DFT results

Compound, Space group, System, Theory, Remark, Result
InGaZnO4 (indium gallium zinc oxide), "P2/m, monoclinic", "Hf_In–Zn_Ga, cation-ordered structure, lowest-energy configuration for each charge state", DD-r2SCAN, not checked against measurements, "charge-state +1 relaxation volume, Fermi level pinned to the valence band edge 4.2 Å3; relaxation volume for q = +1, EF at the CBM 7.9 Å3"
gas-phase reaction Sc(NMe2)3 + H2O → Sc(NMe2)2(OH) + HNMe2, -, -, PBE0-D3(BJ), not checked against measurements; a structure keeps a stray imaginary mode, ΔH_298K for the reaction -68.6 kJ/mol; ΔS of reaction at T = 298 K and p = 1 bar 37 J/(mol K)
an isolated pair of neutral Mn and Ge atoms, -, "lowest electronic state found, spin-unrestricted", scalar-relativistic MP2, unlike r2SCAN's, excess of α over β electrons at an interatomic distance of 1.2 Å 1
"aqueous conversion of [Sb(C2H3O2)(OH)2(H2O)] (seesaw, singlet, ligand bound by 1 carboxyl O) to [Sb(C2H3O2)(OH)2] (trigonal pyramidal, singlet, ligand bound by 1 carboxyl O)", -, "balanced by liquid water; ligand, in any protonation state: acetate", ωB97M-V/SMD//B3LYP-D4 with no outer waters, not checked against measurements, Gibbs energy change under standard-state conditions at 25 °C -7.5 kJ/mol